Calculations on a Ta atom (in Cl3Ta; bonded to 3 Cl, and to 3 O of the surface) of the adsorbed product of the step O-H* + O-TaCl4* → (O)2TaCl3* + HCl (earlier: TaCl5 binds at O-H and loses Cl as HCl) on amorphous Ta2O5 surface at a coverage of 4.7 OH per nm² (adsorption density 0.79 nm⁻²) with r2SCAN on r2SCAN+rVV10 geometries (remark: one small patch, and a learned potential made the glass; the surface is metastable, as it has a lower form; the product may have lower forms) yield a ground-state q_Bader(Ta) of 2.71 e, a Bader charge of Ta with the core hole (hole charge included) of 2.49 e and an adsorbate Bader electron gain in the core-hole state (overstates charge transfer) of 0.59. Calculations on a surface Ta atom (bonded to 5 N, and to N of the adsorbate; 0.6 Å below the adsorbate-free surface's top heavy atom) beside intact adsorbed NH3 on bare cubic TaN(100), distorted (coverage 0.65 per nm²) with r2SCAN on r2SCAN+rVV10 geometries (remark: the thin slab distorts; the surface is metastable, as it has a lower form) yield a ground-state q_Bader(Ta) of 1.87 e and a Bader charge of Ta with the core hole (hole charge included) of 1.37 e. With DFT-r2SCAN, we obtain for a Ta dopant on a Hf site in hexagonal HfB2 (hafnium diboride) (P6/mmm) a Ta Bader charge of 1.46 e, a local magnetic moment on Ta of 0 μ_B, a V_rel of -2.7 Å^3, a minimum Ta-B distance of 2.50 angstrom and a minimum Ta-Hf distance of 3.13 angstrom. Calculations on a Ta atom (in C12H29N3Ta; bonded to 3 N, and to 2 O of the surface) of the adsorbed product of the step O-H* + Ta(NtBu)(NEt2)3 → O-Ta(NtBu)(NEt2)2* + HNEt2 on amorphous InGaZnO4 surface at a coverage of 6.9 OH per nm² (adsorption density 0.86 nm⁻²) with r2SCAN on r2SCAN+rVV10 geometries (remark: one small patch, and a learned potential made the glass; the surface is metastable, as it has a lower form; the product may have lower forms) yield a ground-state q_Bader(Ta) of 2.52 e, a Bader charge of Ta with the core hole (hole charge included) of 2.33 e and an adsorbate Bader electron gain in the core-hole state (overstates charge transfer) of 0.35. With r2SCAN on r2SCAN+rVV10 geometries, we obtain for a surface Ta atom (bonded to 10 Ta, and to Cl and Si of the adsorbate; 0.1 Å above the adsorbate-free surface's top heavy atom; Ta-Ta 2.81 to 3.39 Å, Ta-adsorbate Cl 2.60 Å, Ta-adsorbate Si 2.82 Å) beside reacted SiHCl3 (split into ClSi (on Ta), H (on Ta) and 2 × Cl (on Ta)) on clean Ta(110) (adsorption density 0.81 nm⁻²) (remark: other products may be lower) a ground-state q_Bader(Ta) of 0.36 e and a Bader charge of Ta with the core hole (hole charge included) of -0.36 e.